With LDA, we obtain for PbRu2SnO6 in No. 146 (remark: doubtful) a density of states within about 0.2 eV of the Fermi energy of 0.316 states/eV per atom.

With PBE+D3(BJ), we obtain for SnCdO2 in No. 38 a density of states within about 0.2 eV of the Fermi energy of 0.063 states/eV per atom.

Calculations on ordered W0.5Mo0.5N in No. 44 (ε_[010] = -0.5%, uniaxial) with PBEsol yield a density of states within about 0.2 eV of the Fermi energy of 0.412 states/eV per atom, a strain-induced change in total energy of 0.539 meV/atom and a uniaxial stress (tension positive) of -3.530 GPa.

With PBE+D3(BJ), we obtain for TaWSSe3 in No. 156 (ε_[11-20] = -3%, uniaxial) a density of states within about 0.2 eV of the Fermi energy of 0.460 states/eV per atom, a strain-induced change in total energy of 10.57 meV/atom and a uniaxial stress (tension positive) of -5.710 GPa.